Simulation summary

Formula  Space group  Method  zT_max (n-type, 300 K, calculated κ_lat)
Co3RhSn3Ge3Te6  R3  derived from AMSET without the carriers' screening of phonons (r²SCAN's bands fitted to HSE06's, with spin-orbit coupling), and from the phonons' Boltzmann equation (r²SCAN)  0.16